Computed values

Co_2 cluster on the bare TiN(111) surface with Ti as the outermost layer, lowest total energy among the structures sampled, no cluster-surface reaction by r²SCAN+rVV10 (remark: this method missed its lab check; the slab's magnetism may be an artefact; its magnetic state differs between methods) → binding energy per atom relative to isolated adatoms (positive = bound) 0.12 eV, energy cost of splitting off one atom as an isolated adatom 0.23 eV, Eb/n relative to isolated gas-phase atoms (positive = bound) 4.29 eV
Al ad-cluster of 3 atoms on Si(111) with full H termination, one H to each top Si atom, lowest total energy among the structures sampled, no cluster-surface reaction by rev-vdW-DF2 (remark: the same calculation in r2SCAN+rVV10 missed its lab check; rests on an intact structure that is metastable against reacting with the surface; the flat form may be barely stable, or a saddle; the flat form isn't level) → binding energy per atom relative to isolated adatoms (positive = bound) 0.60 eV, energy cost of splitting off one atom as an isolated adatom 0.98 eV, formation energy per atom with respect to bulk metal 1.87 eV, Eb/n relative to isolated gas-phase atoms (positive = bound) 1.48 eV